At the DFT (PBEsol) level, Au2ZnAt4 (space group I-42m) shows a lowest zone-center optical phonon frequency (negative if imaginary) of 21.30 cm-1.
According to PET-OMat-S (machine-learned potential), tetragonal TiCo8 (space group I4/mmm, No. 139) has a lowest zone-center optical phonon frequency (negative if imaginary) of 147.2 cm-1.
According to MACE-MPA-0 (machine-learned potential), orthorhombic Mg4In3 (space group Immm, No. 71) has a lowest zone-center optical phonon frequency (negative if imaginary) of 41.74 cm-1.
At the DFT (PBEsol) level, tetragonal CaLa2Pd2 (space group P4/mbm, No. 127) shows a lowest zone-center optical phonon frequency (negative if imaginary) of 61.48 cm-1.
At the DFT (PBEsol) level, tetragonal Al2MoO6 (space group P42/mnm, No. 136) shows a lowest zone-center optical phonon frequency (negative if imaginary) of 95.98 cm-1.
At the PET-OMat-S (machine-learned potential) level, tetragonal ScZr5Ru4 (space group P4/mmm, No. 123) shows a lowest zone-center optical phonon frequency (negative if imaginary) of 48.59 cm-1.
According to MACE-MPA-0 (machine-learned potential), rhombohedral CsCO3 (space group R-3c, No. 167) (remark: doubtful: it relaxed to a cell whose proportions differ from the given one's by over 8%) has a lowest zone-center optical phonon frequency (negative if imaginary) of -35.61 cm-1.
According to DFT (PBEsol), Ag6ZnSn2 (space group Immm) has a lowest zone-center optical phonon frequency (negative if imaginary) of 30.17 cm-1.
At the rVV10 level, trigonal TiSnPtSe6 (space group P312, No. 149) shows a lowest zone-center optical phonon frequency (negative if imaginary) of -65.69 cm-1.
According to SevenNet-0 (machine-learned potential), cubic MgYAuCu (space group F-43m, No. 216) has a lowest zone-center optical phonon frequency (negative if imaginary) of 65.84 cm-1.
According to MACE-MPA-0 (machine-learned potential), KFeCl4 (space group P21/c) has a lowest zone-center optical phonon frequency (negative if imaginary) of 16.44 cm-1.
At the PET-OMAD-S+D3(BJ) (machine-learned potential) level, rhombohedral ordered Ga0.4Al0.6As0.4Sb0.6 (space group R3m, No. 160) shows a lowest zone-center optical phonon frequency (negative if imaginary) of 33.65 cm-1.